First-principles data

crystal & case & theory & remark & result \\
\hline
α-cristobalite SiO$_{2}$(101) surface with 4.9 single silanol groups/nm² & reaction O-H* + BH3 → O-BH2* + H2 (first ligand exchange), 1.63 nm² cell & transition-state theory on rev-vdW-DF2//r2SCAN+rVV10 & r2SCAN+rVV10 missed its lab check on barriers & log10 of the rate constant of crossing the barrier in s⁻¹ (from the adsorbed state, 300 °C) 5.5; log10 of the rate constant of crossing the barrier in s⁻¹ (from the adsorbed state, 400 °C) 6.4 \\
otherwise adsorbate-free Si(001)-(2×1) slab containing rebonded SB steps & reaction BH2* → BH* + H* (decomposition of an adsorbed fragment; the group's H moves to a surface Si atom that is three or more bonds from its site, and its B atom bonds to a surface Si atom that is two bonds from its site) at two neighbouring rebonded atoms at a step's foot (Si-BH2 and Si-H), 4.73 nm² cell & transition-state theory on RPBE//r2SCAN+rVV10 & r2SCAN+rVV10 missed its lab check on barriers; a bare dimer is flat rather than buckled in some state; a spin crossing wasn't calculated; its electronic state is in doubt; the steps were kept buckled, though a level form with spins is lower in some methods; the surface rearranged as it relaxed & log10 of the rate constant of crossing the barrier in s⁻¹ (400 °C) -3.0; log10 of the rate constant of crossing the barrier in s⁻¹ (600 °C) 0.8; log10 of the rate constant of crossing the barrier in s⁻¹ (800 °C) 3.2; log10 of the rate constant of crossing the barrier in s⁻¹ (1000 °C) 4.8 \\
Ge(100)-(2×1), with one OH and one H on each dimer, and every OH on the same side of the row & reaction O-H* + SiCl4 → O-SiCl3* + HCl (first ligand exchange), 1.28 nm² cell & transition-state theory on rev-vdW-DF2//r2SCAN+rVV10 & r2SCAN+rVV10 missed its lab check on barriers & log10 of the rate constant of crossing the barrier in s⁻¹ (from the adsorbed state, 300 °C) 9.6; log10 of the rate constant of crossing the barrier in s⁻¹ (from the adsorbed state, 400 °C) 10.1 \\
clean (-111) face of m-HfO$_{2}$ & reaction AlMe2Cl → AlMeCl* + Me* (dissociative adsorption), 1.31 nm² cell & transition-state theory on rev-vdW-DF2//r2SCAN+rVV10 & r2SCAN+rVV10 missed its lab check on barriers; a higher saddle may lie on the way; other bonds change too & log10 of the rate constant of crossing the barrier in s⁻¹ (from the adsorbed state, 100 °C) 3.6; log10 of the rate constant of crossing the barrier in s⁻¹ (from the adsorbed state, 200 °C) 5.5; log10 of the rate constant of crossing the barrier in s⁻¹ (from the adsorbed state, 300 °C) 6.8; log10 of the rate constant of crossing the barrier in s⁻¹ (from the adsorbed state, 400 °C) 7.7 \\
otherwise H-passivated Si(110) surface & reaction GeCl3* + H* → GeCl2* + HCl(g) (elimination from an adsorbed fragment; the group's Cl leaves with the other site's H, and its Ge atom bonds to that site) at two bonded surface atoms (Ge-GeCl3 and Ge-H), 1.25 nm² cell & transition-state theory on rev-vdW-DF2//r2SCAN+rVV10 & not checked against measurements; the saddle may be that of another motion & log10 of the rate constant of crossing the barrier in s⁻¹ (400 °C) 2.1; log10 of the rate constant of crossing the barrier in s⁻¹ (600 °C) 5.0; log10 of the rate constant of crossing the barrier in s⁻¹ (800 °C) 6.8; log10 of the rate constant of crossing the barrier in s⁻¹ (1000 °C) 8.0 \\
(0001) surface of β-Si$_{3}$N$_{4}$ covered with NH$_{2}$ (6.0 nm⁻²) and NH (6.0 nm⁻²) & reaction N-H* + InCp → N-In* + CpH (first ligand exchange), 1.50 nm² cell & transition-state theory on HSE06-D3(BJ)//r2SCAN+rVV10 & r2SCAN+rVV10 missed its lab check on barriers; the products lie above the transition state & log10 of the rate constant of crossing the barrier in s⁻¹ (from the adsorbed state, 300 °C) 2.7; log10 of the rate constant of crossing the barrier in s⁻¹ (from the adsorbed state, 400 °C) 4.1 \\
4H-SiC(0001) with a monolayer of H bonded atop the surface Si atoms, one per Si & reaction Si-H* + AlMe3 → Si-AlMe2* + CH4 (ligand exchange on a hydrogen-ended surface), 0.98 nm² cell & transition-state theory on HSE06-D3(BJ)//r2SCAN+rVV10 & not checked against measurements; on the hexagonally stacked one of this polytype's two terraces & log10 of the rate constant of crossing the barrier in s⁻¹ (from the adsorbed state, 300 °C) -2.5; log10 of the rate constant of crossing the barrier in s⁻¹ (from the adsorbed state, 400 °C) -0.4 \\
W(110) with 0.9 F per nm² on its terrace & etch step *WO + *F → WOF(g) (the W is an adatom, and takes F from the terrace), 1.13 nm² cell & transition-state theory on r2SCAN+rVV10 & not checked against measurements; a higher saddle may lie on the way; the products lie above the transition state; the saddle may be that of another motion & log10 of the rate constant of crossing the barrier in s⁻¹ (25 °C) 7.7; log10 of the rate constant of crossing the barrier in s⁻¹ (250 °C) 9.9; log10 of the rate constant of crossing the barrier in s⁻¹ (600 °C) 11.0 \\